Simulation summary

A (100) surface slab of HfYSb (roughly 8 angstroms thick, using the ordered phase's crystallographic axes) was studied in PBEsol, where its lattice constant a equals 4.235 Å, its lattice constant b equals 8.101 Å, its mean distance to the nearest neighbour equals 3.014 Å and its height between the outermost atoms equals 6.613 Å. Se_{Ga} in orthorhombic lanthanum gallium oxide (#62) (1 in every 8 substituted) was studied in HSE06, where its lattice constant a equals 5.595 Å, its lattice constant b equals 7.803 Å, its lattice constant c equals 5.572 Å, its mean distance from the doped site to its 6 nearest neighbours equals 2.134 Å and its change in volume per atom equals 3.088 %.